Computed values

At the PBEsol level, the Ti-Pt-Al compound TiPtAl2 (space group Fm-3m) (keeping the TiNiAl2 lattice) shows a density of states within about 0.2 eV of the Fermi energy of 0.581 states/eV per atom, a Fermi velocity averaged over the Fermi surface of 3.063 10⁵ m/s, a spin polarisation of the electronic states near the Fermi level of 79.51 % and a largest atomic spin magnetic moment of 1.968 Bohr magnetons.

At the vdW-DF level, ordered PtGe0.5Si0.5 (space group Pmn21) ((010) in-plane biaxial strain of +1%) shows a density of states within about 0.2 eV of the Fermi energy of 0.238 states/eV per atom.

According to WC, W2MoCrN4 (tungsten molybdenum chromium nitride) (space group P-3m1) (uniaxial strain ε = +1.5% along [11-20]) (remark: doubtful) has a density of states within about 0.2 eV of the Fermi energy of 0.458 states/eV per atom.

At the PBE+D3(BJ) level, ordered PtS0.5Se1.5 (space group Cm) shows a density of states within about 0.2 eV of the Fermi energy of 0.200 states/eV per atom.

According to WC, PtNiGe2 (platinum nickel germanide) (space group Pmn21) (biaxially strained by +1% in the (001) plane, cell otherwise fixed) has a density of states within about 0.2 eV of the Fermi energy of 0.327 states/eV per atom, a strain energy E_s of 3.225 meV per atom and an avg. in-plane stress (+ = tension) of 3.267 GPa.

According to r2SCAN, the Al-Cu compound AlCu (space group P-1) (uniaxial strain ε = +1% along [001]) has a density of states within about 0.2 eV of the Fermi energy of 0.204 states/eV per atom, a strain energy E_s of 0.894 meV per atom and a σ (uniaxial, tension positive) of 2.066 GPa.

At the PBE+D3(BJ) level, MoNbS2Se2 (space group P-6m2) shows a density of states within about 0.2 eV of the Fermi energy of 0.473 states/eV per atom.

At the PBEsol level, the K-Hg compound KHg2 (space group Imma) (uniaxial strain ε = +2.4% along [100]) shows a density of states within about 0.2 eV of the Fermi energy of 0.533 states/eV per atom.

According to r²SCAN+rVV10, Ga3Ge2 (gallium germanide) (space group R-3m) (keeping the Sn3Ge2 lattice) (remark: doubtful: a control may not isolate what it is meant to, or may not be quite as described) has a density of states within about 0.2 eV of the Fermi energy of 0.340 states/eV per atom.

At the PBE level, CMoNZr (space group P3m1) ([11-20], [1-100] shear strain component = +2.25%) shows a density of states within about 0.2 eV of the Fermi energy of 0.736 states/eV per atom, a Fermi velocity averaged over the Fermi surface of 3.051 10⁵ m/s, a strain energy E_s of 2.662 meV per atom and a shear stress σ_s of 3.264 GPa.

According to WC, NbW2CN2 (space group Cm) (-0.75% biaxial strain in the (001) plane) has a density of states within about 0.2 eV of the Fermi energy of 0.302 states/eV per atom.

According to PBE, ordered NiGe0.5Si0.5 (space group Pmm2) has a density of states within about 0.2 eV of the Fermi energy of 0.309 states/eV per atom and a Fermi velocity averaged over the Fermi surface of 5.878 10⁵ m/s.

According to rev-vdW-DF2, HfZr2WC4 (hafnium zirconium tungsten carbide) (space group Cm) has a density of states within about 0.2 eV of the Fermi energy of 0.298 states/eV per atom.

According to RPBE, HfTi4N5 (space group Immm) (at 8 GPa) has a density of states within about 0.2 eV of the Fermi energy of 0.403 states/eV per atom.

At the r2SCAN level, CHfN3Zr3 (space group R3m) ((0001) in-plane biaxial strain of +2.4%) shows a density of states within about 0.2 eV of the Fermi energy of 0.308 states/eV per atom, a strain energy E_s of 21.47 meV per atom and an avg. in-plane stress (+ = tension) of 11.47 GPa.

At the SCAN level, WC-type NbN (space group P-6m2) shows a density of states within about 0.2 eV of the Fermi energy of 0.090 states/eV per atom.

According to LDA, ordered Ti0.5Zr0.5Si2 (space group Amm2) (keeping the TiVSi4 lattice) has a density of states within about 0.2 eV of the Fermi energy of 0.207 states/eV per atom.

At the vdW-DF-C09 level, ordered Hf1.5Ti0.5AlC (space group P3m1) ((10-10) in-plane biaxial strain of +0.75%) shows a density of states within about 0.2 eV of the Fermi energy of 0.323 states/eV per atom.

At the PBE level, TaNb2N3 (tantalum niobium nitride) (space group P-3m1) shows a density of states within about 0.2 eV of the Fermi energy of 0.457 states/eV per atom.

According to PBEsol, Ge3Ni3RuSi (space group Pm) ((001) in-plane biaxial strain of -2.4%) has a density of states within about 0.2 eV of the Fermi energy of 0.248 states/eV per atom, a strain energy E_s of 14.12 meV per atom and an avg. in-plane stress (+ = tension) of -7.127 GPa.

At the LDA level, S3SbSc (space group Immm) (P = 4 GPa) shows a density of states within about 0.2 eV of the Fermi energy of 0.397 states/eV per atom.

At the rVV10 level, AlPAs2 (space group P-3m1) (on the lattice of AlBAs2) shows a density of states within about 0.2 eV of the Fermi energy of 0.397 states/eV per atom.

At the optB88-vdW level, RuSi2 (ruthenium silicide) (space group Fm-3m) shows a density of states within about 0.2 eV of the Fermi energy of 0.777 states/eV per atom and a Fermi velocity averaged over the Fermi surface of 5.346 10⁵ m/s.

At the optB88-vdW level, ordered Ta0.25Nb0.75As0.5P0.5 (space group Pmm2) (uniaxial strain ε = +2.4% along [001]) shows a density of states within about 0.2 eV of the Fermi energy of 0.182 states/eV per atom.